DFT results

Compound	Case	Theory	Remark	Result
isolated neutral Y–Ir diatomic system	spin treatment: unrestricted, state: lowest found	scalar-relativistic r2SCAN	-	twice the total spin projection (2S_z) at 1 Å 0.00; twice the total spin projection (2S_z) at 1.1 Å 0.00; twice the total spin projection (2S_z) at 1.2 Å 0.00; twice the total spin projection (2S_z) at 1.3 Å 0.00; twice the total spin projection (2S_z) at 1.4 Å 0.00; twice the total spin projection (2S_z) at 1.5 Å 0.00
system of two uncharged Ru atoms in free space	spin treatment: unrestricted, state: lowest found	scalar-relativistic Hartree-Fock	unlike r2SCAN's	twice the total spin projection (2S_z) at 0.45 Å 4; twice the total spin projection (2S_z) at 0.5 Å 6; twice the total spin projection (2S_z) at 0.8 Å 6; twice the total spin projection (2S_z) at 0.9 Å 6; twice the total spin projection (2S_z) at 1 Å 6; twice the total spin projection (2S_z) at 1.8 Å 4
isolated neutral Be–Y diatomic system	spin treatment: unrestricted, state: lowest found	scalar-relativistic CCSD(T)	less sure, as one determinant describes the pair poorly; unlike r2SCAN's	twice the total spin projection (2S_z) at 1.8 Å 3
an isolated pair of neutral S and Xe atoms	lowest electronic state found, spin-unrestricted	scalar-relativistic CCSD(T)	unlike r2SCAN's	twice the total spin projection (2S_z) at 0.6 Å 4; twice the total spin projection (2S_z) at 2.6 Å 0.00